Calculated properties

Within r2SCAN, Cs3SI (Cmcm) is found to have a ΔHf of -1.40 eV per atom.

Ba3MgMn6Cu2As6Te2 (Imm2, #44) was studied in HSEsol, where its average volume per atom equals 23.4 Å³ per atom.

BeAlBO4(010) surface (Pc, #7) was studied in r2SCAN, where its γ_surf equals 1.22 J m-2.

FrWCl7 (P-1, #2) was studied in r2SCAN, where its average volume per atom equals 31.7 Å³ per atom.

Na4Li7Cu3SiTe9 (C222_1, #20) was studied in HSEsol, where its average volume per atom equals 23.6 Å³ per atom.

face-centered cubic platinum was studied in r2SCAN, where its shear modulus μ equals 50 GPa and its Young modulus equals 142 GPa. When it is measured, the shear modulus is 61 GPa (polycrystal, 291 K, pure, cast) and the Young's modulus is 168 GPa (fcc).

Within HSE06, LiSiPS (Pca2_1, #29) is found to have a calculated band gap of 3.21 eV.

Within r2SCAN+rVV10, Ag2Hg3Se4 (P-43m) is found to have a ΔHf of -0.12 eV per atom.

MnFeIn2O6 (Pnma, #62) was studied in r2SCAN+U, where its total magnetic moment per atom equals 0.00 Bohr magnetons per atom.

Within r2SCAN+U, LaCu3AlTc3O12 (P2/c, #13) is found to have a total magnetic moment per atom of 0.00 Bohr magnetons per atom.

Within diffusion Monte Carlo on cohesion (with LDA's fixed nodes, against r2SCAN+rVV10), Si3BC3S (P-3m1, #164) is found to have a ΔE_coh (DMC − DFT) of -0.11 eV per atom.

Mo3O8 (C2/m, #12) was studied in r2SCAN+U, where its ΔHf equals -1.91 eV per atom.